Computed values

HSE06 ΔSCF on r²SCAN+rVV10 geometries run on bare α-Al2O3(0001), surface Al atom (bonded to 5 O; 0.6 Å below the adsorbate-free surface's top heavy atom) beside reacted ZnMe2 (split into CH3Zn (on O) and CH3 (on Al)), coverage 0.73 per nm² (remark: its lab check passed, but had no case like this; other products may be lower) finished: core-level Al 2p3/2 binding-energy shift (relative to the substrate's own line) = -0.16 eV
PBEsol ΔSCF on r²SCAN+rVV10 geometries run on hydroxylated α-cristobalite SiO₂(101) (single silanols, 4.9 OH/nm²), Al atom (in C3H8AlO2; bonded to 2 O, and to 2 O of the surface) of the adsorbed product of the step O-AlMe(OiPr)* + H2O → O-Al(OH)(OiPr)* + CH4 (earlier: AlMe2(OiPr) monomer binds at O-H and loses Me as CH4), at a coverage of 0.61/nm² (remark: not checked against measurements; the product may have lower forms) finished: core-level Al 2p3/2 binding-energy shift (relative to Al bonded to O and 2 C in gaseous AlMe2(OiPr)) = 0.36 eV
r²SCAN ΔSCF on r²SCAN+rVV10 geometries run on clean (101̄0) surface of AlN, surface Al atom (bonded to 3 N, and to F of the adsorbate; level with the adsorbate-free surface's top heavy atom; Al-N 1.82 to 2.05 Å, Al-adsorbate F 1.76 Å) beside intact adsorbed WF6, at a coverage of 1.08/nm² (remark: its lab check passed, but had no case like this; partly dissociated, with a bond stretched by over 18%; at best metastable, as a reacted form is lower) finished: core-level Al 2p3/2 binding-energy shift (relative to the substrate's own line) = 1.71 eV, initial-state part of the Al 2p3/2 shift (relative to the substrate's own line) = 1.44 eV, final-state (screening) part of the Al 2p3/2 shift (relative to the substrate's own line) = 0.27 eV
PBEsol ΔSCF on r²SCAN+rVV10 geometries run on clean (110) surface of RuAl, surface Al atom (bonded to 6 Ru and 2 Al, and to F of the adsorbate; level with the adsorbate-free surface's top heavy atom; one of 2 alike) beside reacted CF3 (split into CF (on Ru) and 2 × F (on Al and Ru)), at a coverage of 1.00/nm² (remark: its lab check passed, but had no case like this; other products may be lower) finished: core-level Al 2p3/2 binding-energy shift (relative to the substrate's own line) = 0.81 eV
RPBE ΔSCF on r²SCAN+rVV10 geometries run on clean (110) surface of NiAl, surface Al atom (bonded to 6 Ni and 4 Al, and to Zn of the adsorbate; level with the adsorbate-free surface's top heavy atom; one of 2 alike) beside intact adsorbed ZnMe2, at a coverage of 1.08/nm² (remark: its lab check passed, but had no case like this; at best metastable, as a reacted form is lower) finished: core-level Al 2p3/2 binding-energy shift (relative to the substrate's own line) = -0.01 eV
r²SCAN ΔSCF on r²SCAN+rVV10 geometries run on β-Si₃N₄(0001) (6.0 NH₂/nm², 6.0 NH/nm²), Al atom (bonded to H and 2 C, and to N of the surface) of intact adsorbed AlHMe2, at a coverage of 0.67/nm² (remark: not checked against measurements) finished: core-level Al 2p3/2 binding-energy shift (relative to Al bonded to H and 2 C in gaseous AlHMe2) = -3.49 eV, initial-state part of the Al 2p3/2 shift (relative to Al bonded to H and 2 C in gaseous AlHMe2) = -2.09 eV, final-state (screening) part of the Al 2p3/2 shift (relative to Al bonded to H and 2 C in gaseous AlHMe2) = -1.40 eV